First-principles data

[r2SCAN, on the structure from HSEsol] Ag3Se4Cl (R3m): electronic contribution to the dielectric constant (r2SCAN) = 7.00
[r2SCAN, on the structure from r2SCAN] SnAs4O12 (Pbcn): electronic contribution to the dielectric constant (r2SCAN) = 3.13
[r2SCAN, on the structure from HSEsol] hexagonal ZnS: electronic contribution to the dielectric constant (r2SCAN) = 5.39; vs experimental value: ZnS (zincblende, F-43m): electronic permittivity 5.15
[r2SCAN, on the structure from HSEsol] ordered Mg0.5Hg0.5Te (R3m): electronic contribution to the dielectric constant (r2SCAN) = 8.34
[r2SCAN, on the structure from HSE06] monoclinic InVO4 (C2/m): electronic contribution to the dielectric constant (r2SCAN) = 3.81
[r2SCAN, on the structure from r2SCANh] RbAgHfTe3 (P21/m): electronic contribution to the dielectric constant (r2SCAN) = 8.14
[r2SCAN, on the structure from r2SCANh] Ca3GaAs3 (Pnma): electronic contribution to the dielectric constant (r2SCAN) = 9.42
[r2SCAN, on the structure from HSE06] SrZnO2 (Pnma): electronic contribution to the dielectric constant (r2SCAN) = 3.88
[r2SCAN, on the structure from r2SCANh] BaAg2SnS4 (I222): electronic contribution to the dielectric constant (r2SCAN) = 5.93
[r2SCAN, on the structure from HSEsol] AgCdAlTe3 (Cm): electronic contribution to the dielectric constant (r2SCAN) = 7.69
[r2SCAN, on the structure from HSEsol] CuCd2GaTe4 (I-42m): electronic contribution to the dielectric constant (r2SCAN) = 9.25
[r2SCAN, on the structure from r2SCANh] zircon-type LuVO4: electronic contribution to the dielectric constant (r2SCAN) = 4.12
[r2SCAN, on the structure from r2SCAN] ZB GaAs: electronic contribution to the dielectric constant (r2SCAN) = 11.67; vs experimental value: electronic permittivity 10.9 (cubic)